| Crystal | Space group | Method | Result |
|---|---|---|---|
| Be3Zn5S7Se | P3m1 | PET-MAD-S 1.6 (machine-learned potential) | atomic volume 18.0 Å³/atom |
| monoclinic ordered K$_{2}$Sn$_{0.5}$Ge$_{0.5}$SeTe | No. 6 | r2SCAN+rVV10 | E$_{form}$ -0.92 eV/atom |
| trigonal ordered Na$_{0.5}$Li$_{0.5}$BeAs | No. 164 | PET-OMAD-S (machine-learned potential) | c$_{44}$ 20.68 GPa; VRH Poisson's ratio 0.203; polycrystalline longitudinal elastic wave velocity v$_{l}$ 5.509 km s⁻¹; aggregate shear-wave velocity V$_{S}$ 3.364 km s⁻¹; Θ$_{D}$ (elastic) 432.7 K |
| tetragonal MoNi$_{2}$Ru | No. 123 | DFT-PBEsol | lowest zone-centre optic mode frequency (negative when imaginary) 126.9 cm-1; basal-plane ρ$_{e}$-ph at room temperature 20.00 μΩ cm; phonon contribution to the c-axis resistivity at room temperature 27.71 μΩ cm; electron-phonon coupling constant λ 0.785; electron mean free path (EMFP) at room temperature 2.743 nm |
| hexagonal Sc$_{2}$Sn | No. 194 | PET-OMat-S (machine-learned potential) | c$_{44}$ 36.15 GPa; VRH Poisson's ratio 0.282; polycrystalline longitudinal elastic wave velocity v$_{l}$ 4.794 km s⁻¹; aggregate shear-wave velocity V$_{S}$ 2.640 km s⁻¹; Θ$_{D}$ (elastic) 308.7 K |
| cubic Al$_{4}$As$_{3}$Bi | No. 215 | GAM | lowest zone-centre optic mode frequency (negative when imaginary) 73.13 cm-1 |
| tetragonal CuMg$_{2}$AlS$_{4}$ | No. 82 | PET-OMAD-S (machine-learned potential) | shear modulus (VRH average) 23.85 GPa; E$_{Hill}$ 64.19 GPa; c$_{11}$ 90.01 GPa; c$_{12}$ 59.68 GPa; c$_{13}$ 59.71 GPa; c$_{33}$ 86.15 GPa |
| triclinic InAl$_{2}$Ga$_{3}$N$_{6}$ | No. 1 | r2SCAN+D3(BJ) | low-frequency dielectric constant 9.7 |